DFT results

When a vacancy of Hf next to a vacancy of O in monoclinic HfO2 (P21/c) is calculated with DFT (r2SCAN) (remark: v_Hf–v_O(-4) may not be converged; v_Hf(-4) may not be converged), the binding energy (positive if they attract) (v_Hf(-4) + v_O(0) → v_Hf–v_O(-4)) is 0.35 eV.